DFT results

Q: What does HSE06 at r2SCAN's lattice give for Si_{Y} in cubic yttrium oxide in No. 206 (C2-symmetric defect with net charge +1)?
A: The average distance between the defect Si atom and 4 neighboring O atoms is 1.686 Å.

Q: What does rev-vdW-DF2 on r2SCAN+rVV10 geometries give for the reaction B-N + HF → B-F + H-N of one molecule with one B-N bond in sp²-bonded a-BN (for one representative 1.46 Å B–N bond, attacked B coordinated by 3 N, leaving N by 3 B, at 121° and 129° to the breaking bond) (remark: barely checked against measurements; the glass is a bond-switching model; probably about 0.2 eV too low, to judge by coupled cluster on molecules)?
A: The energy of the transition state with respect to the separated reactants (free molecule and glass) is 0.68 eV and the barrier to reaction from the molecule's energetically most favourable state beside the bond is 1.12 eV.

Q: What does r2SCAN with spin–orbit coupling give for La₄C₂Br₅ in No. 71 (r²SCAN geometry, a < b < c setting) (remark: without dispersion, so weakly bound layers or chains may lie too far apart)?
A: The v_F (Fermi-surface average) is 4.33 ×10⁵ m/s.

Task: estimate the DD-r2SCAN result for Moᵢ in monoclinic hafnium oxide in No. 14 (net magnetization 1 μB (q = -3), 0 μB (q = -4)) (remark: one charge is never the lowest (negative U); such barriers missed their lab check, and real ones can be far lower).
Answer: classical barrier to electron trapping by the defect in charge state -3, from configuration-coordinate curves 0.14 eV and electron capture barrier from Marcus theory (initial charge state -3) 0.09 eV

Task: estimate the r2SCAN result for an O atom (bonded to 3 In at 2.07 to 2.22 Å) in amorphous InGaZnO4 of low density (5.53 g/cm³) (defect-free, quenched sample 4) (remark: such values missed their lab check; a learned potential made the glass).
Answer: ¹⁷O quadrupolar coupling constant C_Q 3.65 MHz and EFG asymmetry parameter η 0.74

Task: estimate the a collision-limit estimate on PBE0-D3(BJ) result for the gas-phase reaction BMe2(OPh) → BMe2 + OPh (remark: not checked against measurements).
Answer: log10 of the upper-bound first-order rate constant (s⁻¹) in the high-pressure limit at 200 °C -32.9, log10 of the upper-bound first-order rate constant (s⁻¹) in the high-pressure limit at 300 °C -23.7 and log10 of the upper-bound first-order rate constant (s⁻¹) in the high-pressure limit at 400 °C -17.2

Task: estimate the r2SCAN on r2SCAN+rVV10 geometries result for a surface Rh atom (bonded to 9 Rh, and to N and Hf of the adsorbate; 0.2 Å above the adsorbate-free surface's top heavy atom; one of 2 alike) beside the adsorbed product of the step Hf(NMe2)4 → Hf(NMe2)3* + NMe2* on adsorbate-free Rh(111) (1.01 nm⁻² coverage) (remark: the product may have lower forms).
Answer: ground-state Bader charge of Rh -0.02 e and Bader charge of Rh with the core hole (hole charge included) -0.12 e

Task: estimate the PBE0-D3(BJ)//ωB97X-D3(BJ) result for the gas-phase ion-pair formation e⁻ + CFBr2 → CFBr⁺ + Br⁻ + e⁻ (remark: not checked against measurements).
Answer: 0 K thermochemical limit for the reaction 8.56 eV

Task: estimate the r2SCAN+rVV10 result for H2Se adsorbed on Si0.5Ge0.5(100)-(2×1), with one H on each dimer atom (coverage 0.82 per nm², intact) (remark: not checked against measurements; one random arrangement of the alloy).
Answer: E_slab+ads − E_slab − E_ads,free -0.22 eV

Task: estimate the ωB97M-V//r2SCAN+rVV10 result for the reaction SiH2Cl2(g) → SiHCl2* + H* (dissociative adsorption) at two neighbouring top atoms (bare Si and bare Si) on otherwise H-covered 4H-SiC(0001) (0.98 nm² cell) (remark: not checked against measurements; its electronic state is in doubt).
Answer: energy change on going from the separated reactants to the product -3.28 eV

Q: What does HSE06 give for Co-for-Pt substitution in a freestanding 1T-phase PtS₂ monolayer (remark: a hybrid suits the metal reservoir poorly; a lower bound, as the guest's own compounds aren't counted; not checked against measurements)?
A: The neutral defect formation energy under Pt-rich conditions, with μ_Co referenced to hcp Co is 0.96 eV and the neutral defect formation energy under S-rich conditions, with μ_Co referenced to hcp Co is -0.47 eV.

Q: What does harmonic transition-state theory on r2SCAN+rVV10//rev-vdW-DF2 give for the conversion of surface-bound SiCl₃OC(CH₃)(CHC(CH₃)(O)) to surface-bound SiCl₂OC(CH₃)(CHC(CH₃)(O)) plus one Cl adatom on the silicon-terminated (011) face of MnP-type RhSi (b the shortest axis, c the longest) (remark: the same calculation in rev-vdW-DF2 missed its lab check on barriers)?
A: The lg(k_rev/s⁻¹) at 300 °C, site-normalised, unit coverages is -7.9 and the common logarithm of the reaction probability per molecule striking the surface from the gas at 300 °C is 0.0.

Q: What does a mean-field microkinetic model on r2SCAN+rVV10//rev-vdW-DF2 (worse than guessing on published processes) give for thermal ALD of RhAl on Al/Rh-terminated RhAl(110) from RhCp(CO)2, then Al(CH3)2Cl, then H2 (doses: 10 Pa for 2 s then 100 Pa for 10 s then 100 Pa for 10 s, with 5 s purges) (remark: this model missed its lab check; the model has no sink for the precursor's carbon, so any that stays limits growth)?
A: The onset temperature of the ALD window in a scan from 50 to 400 °C is 225 °C.

Q: What does LDA on r2SCAN+rVV10 geometries give for N dopant on the O site at the 180° (010) domain wall in orthorhombic Pca2_1 Hf₀.₅Zr₀.₅O₂ (with the tetragonal pattern kept and the polar layers in register, cations ordered in planes that alternate along c, at +1% biaxial strain across the polar axis, charge -1, defect at (0.25, 0.75, 0.25) of the non-polar parent's cell, 3-fold O site, one defect per 53 Å² of wall, wall moving with oxygen staying in its cation tetrahedron) (remark: not checked against measurements)?
A: The domain-wall motion barrier without the defect, for the same wall area is 0.138 eV.

Task: estimate the B2GP-PLYP-D3(BJ)//ωB97X-D3(BJ) result for the gas-phase ion-pair formation e⁻ + Ru(CO)3(CNMe) → Ru(CO)2(CNMe)⁻ + CO⁺ + e⁻ (CNMe: methyl isocyanide) (remark: not checked against measurements).
Answer: 0 K thermochemical limit for the reaction 14.60 eV

Q: What does PBEsol give for perovskite (SrTiO₃)_8 containing 4 substitutional Ba at Sr positions (one quasi-random cell, (111) film at +2% biaxial strain, space group Cc) (remark: not checked against measurements; for one orientation of the dopants)?
A: The strain energy relative to the unstrained cell is 43.9 meV per formula unit and the avg. in-plane stress (tensile +, compressive −) is 5.5 GPa.